Calculated properties

[r2SCAN on HSE06 geometries] m-hafnium oxide, La–Lu defect pair (La_Hf–Lu_Hf), charge -1, spin 1/2, about C1 symmetry, nucleus: Hf with 7 O at 2.04 to 2.22 Å, 3.03 Å from the atom with the most spin (remark: this charge is never the stable one; the isotropic part lacks core polarization): A_iso(¹⁷⁷Hf) = -6.90 MHz, ¹⁷⁷Hf anisotropic hyperfine parameter b (A∥ = a + 2b) = -0.37 MHz